Formula & Symmetry & Case & Method & Remark & EA [eV] \\
\hline
NbOBr$_2$ & C2, #5 & isolated sheet, number of layers: 1 & r2SCAN+D3(BJ) & - & 4.82 \\
Ag$_2$SrTe$_2$ & P$\bar{3}$m1, #164 & (11$\bar{2}$0) face, 9.3 Å thick film & HSE & - & 2.88 \\
ZnBr$_2$ & - & isolated sheet & GGA-PBEsol & - & 3.40 \\
SbTeBr & P3m1, #156 & isolated sheet, number of layers: 1 & LAK & doubtful & 4.77 \\
In$_2$F$_3$ & C2/m, #12 & (010) face, 8.6 Å thick film & r²SCAN & - & 3.59 \\
MgLiCl$_2$Br & P2$_1$/m, #11 & (100) face, 12.5 Å thick film & rVV10 & - & 2.82 \\
Ba2TeH2 & I4/mmm & (100) surface, 13.0 Å film & r²SCAN & - & 1.62 \\
AuBa$_2$N$_2$ & C2/c, #15 & (010) face, 8.5 Å thick film & HSE & doubtful: this k-mesh is coarse for a metal & 1.63 \\
Al$_2$PSb & I$\bar{4}$2d, #122 & (110) face, 6.2 Å thick film & r²SCAN & - & 4.99 \\
Ag2SiSeTe2 & Cmc21 & (010) surface, 3.7 Å film & GGA-PBEsol & - & 3.75 \\
TlY$_2$RbS$_4$ & P$\bar{6}$m2, #187 & (11$\bar{2}$0) face, 4.0 Å thick film & GGA-PBEsol & - & 2.55 \\
Sn$_4$CdTe$_5$ & I4, #79 & (110) face, 7.0 Å thick film & HSE & - & 3.62 \\
CuGeO$_3$ & P2$_1$/c, #14 & (010) face, 10.1 Å thick film & GGA-PBEsol & - & 6.32 \\
Ga$_6$In$_2$Se$_7$S & Cm, #8 & isolated sheet, N = 2 layers & r2SCAN+D3(BJ) & doubtful & 3.89 \\
ThCaBr$_6$ & Pmma, #51 & isolated sheet, N = 2 layers & rVV10 & doubtful: the cell may not be fully relaxed & 4.44 \\
SnZrHf$_2$S$_8$ & C2/m, #12 & isolated sheet, N = 3 layers & HSE06+D3(BJ) & - & 5.44 \\